Calculated properties

crystal  symmetry  functional  polycrystalline longitudinal sound velocity [km/s]  polycrystalline transverse sound velocity [km/s]  Debye characteristic temperature from elastic data [K]
Ir₂Pt₃P₁₀ (iridium platinum phosphide)  #14  r²SCAN, from the elastic constants  6.44  3.87  509
Li2MgCrRe2B6P12  Cm  r²SCAN, from the elastic constants  7.22  4.36  599
V2Os7C  P63/mmc  r²SCAN, from the elastic constants  6.06  3.49  491
orthorhombic CrVO₄  -  r²SCAN, from the elastic constants  6.93  3.97  580
KCaWReO₈  #13  r²SCAN, from the elastic constants  3.84  2.07  278
LiCuO₂ (lithium copper oxide)  #176  r²SCAN+U, from the elastic constants  4.47  2.17  231
Mg₂Ti₂KrF₁₄  #2  r²SCAN, from the elastic constants  3.61  2.27  291
ZnMnS₂ (zinc manganese sulfide)  #115  r²SCAN, from the elastic constants  5.23  2.61  316
TlBi₃Te₂I₆  #5  r²SCAN+rVV10, from the elastic constants  1.75  0.95  89
CsRbCdSnTe₄  #43  r²SCAN+rVV10, from the elastic constants  2.08  1.06  101
BePt4S5  I-4m2  r²SCAN, from the elastic constants  4.55  2.09  262
Cs6Cu2Si2Te7Se  Cm  r²SCAN, from the elastic constants  2.29  1.24  117
ScGa₃HO₅  #12  r²SCAN, from the elastic constants  5.18  2.77  359
BaPbLa₂Ga₂O₈  #4  r²SCAN, from the elastic constants  4.79  2.59  345
hafnon (HfSiO₄)  -  r²SCAN, from the elastic constants  7.49  4.06  602
YGe₂Si₆O  #166  r²SCAN, from the elastic constants  7.22  4.33  527
LuVIr₂Sb₂ (lutetium vanadium iridium antimonide)  #122  r²SCAN, from the elastic constants  4.56  2.39  293
marcasite LiO2  Pnnm  r²SCAN, from the elastic constants  6.61  3.99  618
Ba₈AgP₅ (barium silver phosphide)  #17  r²SCAN+rVV10, from the elastic constants  3.51  1.99  203